First-principles data

[PBEsol] Fe3Ge (Fm-3m), -2.4% uniaxial strain parallel to [111] (remark: without LO-TO splitting): top zone-centre optical mode = 296 1/cm
[optB88-vdW] CaPtP (I41md): calculated VBM–CBM gap = 0.00 eV
[vdW-DF-cx] BaLa2Ru (R3m) (remark: doubtful): mean carrier speed at the Fermi energy = 2.549 10⁵ m/s
[PBEsol] Al2GeSi (Cm) (remark: doubtful): mean carrier speed at the Fermi energy = 8.859 10⁵ m/s
[r2SCAN+SOC] GaAl4N2P3 (I-4m2): formation energy per atom = -0.77 eV/atom
[HLE16] In2Ga2Se3S (Pm): effective mass of electrons = 0.59 m0
[PBEsol] HfTi5W2Zn4 (I4/mmm): electronic density of states near the Fermi level (within about 0.4 eV) = 0.845 states/eV per atom, Hill shear modulus = 60.41 GPa, E_Hill = 158.6 GPa, elastic tensor component C11 = 255.1 GPa, elastic tensor component C12 = 80.94 GPa, elastic tensor component C13 = 110.2 GPa
[PBEsol] CsRbMg2P2 (P4mm): formation energy per atom = -0.64 eV/atom
[r2SCAN] ScInW2O8 (P-3m1): formation energy per atom = -2.45 eV/atom
[PBEsol] Hg3ZnTe4 (I-42m): elastic tensor component C44 = 23.03 GPa, ν_VRH = 0.336, longitudinal sound velocity vl (polycrystalline) = 2.958 km s⁻¹, shear sound speed (polycrystalline) = 1.469 km s⁻¹, Debye temperature ΘD from the average sound velocity = 153.5 K
[r2SCAN+D3(BJ)] CuAuHgSiSe4 (I-4): average volume per atom = 23.7 A^3/atom
[SevenNet-l3i5 (machine-learned potential)] KAg2CuO2 (I4/mmm) (remark: doubtful: the cell is unstable against strain in DFT): elastic tensor component C11 = 77.19 GPa, elastic tensor component C12 = 69.72 GPa, elastic tensor component C13 = 37.44 GPa, elastic tensor component C33 = 74.37 GPa, elastic tensor component C44 = -12.08 GPa
[r2SCAN] W2AuPd3 (Pmm2), +1.6% uniaxial strain parallel to [001]: lowest ω_opt(Γ) (< 0 if imaginary) = 71.24 1/cm
[r2SCAN] Ta5WN6 (P-6): average volume per atom = 11.3 A^3/atom
[r2SCAN] MnCu8 (I4/mmm) (remark: not the ground state): electronic density of states near the Fermi level (within about 0.2 eV) = 0.344 states/eV per atom, spin polarization near EF = -18.51 %, highest spin magnetic moment among all atomic sites = 4.034 Bohr magnetons
[PET-OMat-S (machine-learned potential)] Mg3Cu3In (R-3m): elastic tensor component C44 = 25.53 GPa, ν_VRH = 0.281, longitudinal sound velocity vl (polycrystalline) = 4.471 km s⁻¹, shear sound speed (polycrystalline) = 2.467 km s⁻¹, Debye temperature ΘD from the average sound velocity = 312.9 K
[SCAN] ScInAl2N4 (P-4m2), +2.4% (001) biaxial strain: average volume per atom = 12.7 A^3/atom
[LDA] VFe4AlSi2 (R-3m) (remark: doubtful: it includes the strain energy of another functional's geometry): formation energy per atom = -0.71 eV/atom
[r2SCAN] PbMg4Te3Se2 (C2/m) (remark: without LO-TO splitting): top zone-centre optical mode = 244 1/cm
[rev-vdW-DF2] Pt5GaP (P4/mmm): calculated VBM–CBM gap = 0.00 eV
[rev-vdW-DF2] CdAgBi (P63mc): electronic density of states near the Fermi level (within about 0.2 eV) = 0.427 states/eV per atom, Hill shear modulus = 5.97 GPa, E_Hill = 17.25 GPa, elastic tensor component C11 = 61.56 GPa, elastic tensor component C12 = 58.20 GPa, elastic tensor component C13 = 40.09 GPa
[r2SCAN] MgPtNiAl (F-43m): formation energy per atom = -0.72 eV/atom
[MACE-MPA-0 (machine-learned potential)] MgZn2In2Se6 (P1) (remark: without LO-TO splitting): top zone-centre optical mode = 279 1/cm
[BEEF-vdW] AlNi (Cmmm): electronic density of states near the Fermi level (within about 0.4 eV) = 0.427 states/eV per atom